r²SCAN+rVV10 run on amorphous Ga₂O₃ network, one H2 molecule, static structure, most stable location in one simulation box, center-to-nearest-atom distance in undisturbed glass: 2.31 Å, shortest contact: H···O 2.18 Å (remark: a learned potential made the glass; for the intact gas, which may also react with the glass; a lower site may be missing) finished: highest harmonic vibrational wavenumber of the guest in the rigid glass = 4350 cm-1, 2nd highest harmonic frequency from the guest-only partial Hessian = 670 cm-1, 3rd highest harmonic vibrational wavenumber of the guest in the rigid glass = 560 cm-1, harmonic wavenumber ν̃ of the 4th highest guest mode in a rigid glass matrix = 460 cm-1, harmonic wavenumber ν̃ of the 5th highest guest mode in a rigid glass matrix = 360 cm-1, harmonic wavenumber ν̃ of the 6th highest guest mode in a rigid glass matrix = 250 cm-1
r²SCAN+rVV10 run on amorphous HfAl₂O₅ network, one H2O molecule, static structure, most stable location in one simulation box, center-to-nearest-atom distance in undisturbed glass: 2.27 Å, shortest contact: H···O 1.44 Å (remark: a learned potential made the glass; for the intact gas, which may also react with the glass) finished: harmonic wavenumber ν̃ of the 7th highest guest mode in a rigid glass matrix = 530 cm-1, harmonic wavenumber ν̃ of the 8th highest guest mode in a rigid glass matrix = 370 cm-1, harmonic wavenumber ν̃ of the 9th highest guest mode in a rigid glass matrix = 250 cm-1
r²SCAN+rVV10 run on a-C:H with 36 at.% H (modeled as C₉₆H₅₄), one H2O molecule, at rest in the deepest energy well of a single cell, centered 2.55 Å from the closest atom of the undisturbed matrix, with a closest H–H contact of 2.18 Å (remark: the glass is a bond-switching model; for the intact gas, which may also react with the glass) finished: highest harmonic vibrational wavenumber of the guest in the rigid glass = 3760 cm-1, 2nd highest harmonic frequency from the guest-only partial Hessian = 3670 cm-1, 3rd highest harmonic vibrational wavenumber of the guest in the rigid glass = 1610 cm-1, harmonic wavenumber ν̃ of the 4th highest guest mode in a rigid glass matrix = 410 cm-1, harmonic wavenumber ν̃ of the 5th highest guest mode in a rigid glass matrix = 360 cm-1, harmonic wavenumber ν̃ of the 6th highest guest mode in a rigid glass matrix = 240 cm-1
r²SCAN+rVV10 run on normal-density amorphous SiO₂ generated by bond switching, one CO2 molecule, static structure, most stable location in one simulation box, center-to-nearest-atom distance in undisturbed glass: 2.85 Å, shortest contact: C···O 2.87 Å (remark: the glass is a bond-switching model) finished: harmonic wavenumber ν̃ of the 7th highest guest mode in a rigid glass matrix = 60 cm-1, harmonic wavenumber ν̃ of the 8th highest guest mode in a rigid glass matrix = 50 cm-1